Calculations on rhombohedral AgCu2S8Sn3 (R-3m, rhombohedral) with hybrid DFT (HSE06) yield a heat of formation of -0.35 eV per atom.

With DFT (r2SCAN), we obtain for tetragonal Au2LaSi2 (P4/nmm, tetragonal) a heat of formation of -0.68 eV per atom.

Calculations on cubic F6NbSr (Fm-3m, cubic) with DFT-PBEsol yield a heat of formation of -3.33 eV per atom.

Calculations on trigonal Mg2Rh2Sn (P-3m1, trigonal) with DFT-PBEsol yield a heat of formation of -0.43 eV per atom.

With DFT (LDA), we obtain for monoclinic ordered Ba0.5Sr0.5Ge2 (P2/m, monoclinic) (remark: doubtful: it includes the strain energy of another functional's geometry) a heat of formation of -0.63 eV per atom.

With PET-OMat-S (machine-learned potential), we obtain for orthorhombic CoFe14In (Cmmm, orthorhombic) a heat of formation of 0.07 eV per atom.

Calculations on orthorhombic BiInS3 (Cmc21, orthorhombic) with DFT (r2SCAN) (remark: doubtful: it includes the strain energy of another functional's geometry) yield a heat of formation of -0.57 eV per atom.

Calculations on trigonal AsCaO6Sb (P312, trigonal) with vdW-DF (remark: doubtful: it includes the strain energy of another functional's geometry) yield a heat of formation of -1.73 eV per atom.